First-principles data

[RPBE//r2SCAN+rVV10] hydroxylated α-cristobalite SiO2(101) (single silanols, 4.9 OH/nm²), reaction O-SnMe3* + NH3 → O-SnMe2(NH2)* + CH4 (co-reactant's ligand exchange; following O-H* + SnMe4 → O-SnMe3* + CH4; the grafted Sn is bonded to one O of the surface), 1.63 nm² cell (remark: not checked against measurements): binding energy of the reactant to the surface (negative if bound) = -0.31 eV, reaction energy after byproduct desorption, relative to the separated reactants = -0.56 eV, reaction energy ΔE from non-interacting reactants to adsorbed products, desorption not included = -0.50 eV, gaseous product desorption energy = -0.06 eV